Computed values

Task: estimate the ωB97M-V/SMD//B3LYP-D4 with no outer waters result for aqueous [Ag(NO3)(H2O)3] (distorted tetrahedral, singlet, ligand bound by 1 O; ligand, in any protonation state: nitrate).
Answer: Ag-O(ligand) bond order (Wiberg) 0.07, minimum silver–water Wiberg bond index 0.10 and largest Ag–water Wiberg bond order 0.13